DFT results

η-Ti3N2, at 5 GPa | HSE12 | N(E) within ~0.2 eV of E_F 0.216 states/eV per atom
Cu1 In4 Ni3 (Im-3m) | PBEsol+SOC | N(E) within ~0.2 eV of E_F 0.368 states/eV per atom
Fe2GaC (C2/m) | r2SCAN (remark: not the ground state) | N(E) within ~0.2 eV of E_F 0.500 states/eV per atom | avg. Fermi velocity v_F 2.806 10⁵ m/s | spin polarisation near the Fermi level -59.44 % | maximum site-projected spin moment 1.455 μ_B
Pb3 Si3 Sn2 (Cmm2), under biaxial strain of +1% in the (001) plane, other dimensions fixed | vdW-DF-cx | N(E) within ~0.2 eV of E_F 0.175 states/eV per atom | strain energy per atom 1.787 meV/atom | average in-plane stress (tensile positive) 0.903 GPa
Ni2Te (Cmcm), +1.5% biaxial strain in the (010) plane, other dimensions held | rVV10 | N(E) within ~0.2 eV of E_F 1.263 states/eV per atom | strain energy per atom 3.044 meV/atom | average in-plane stress (tensile positive) 1.561 GPa
ordered Ta0.5Nb1.5Au (Amm2), at the lattice parameters of TaMo3Au2 | HSE06 | N(E) within ~0.2 eV of E_F 0.400 states/eV per atom
Mn1 Pt1 Te4 (P2/m) | r2SCAN+SOC (remark: not the ground state) | N(E) within ~0.2 eV of E_F 0.369 states/eV per atom | maximum site-projected spin moment 3.780 μ_B | maximum absolute local orbital moment 0.028 μ_B
Ca2 Cu1 Ga1 Rh1 (Imm2), at 1 GPa | HSE06 | N(E) within ~0.2 eV of E_F 0.367 states/eV per atom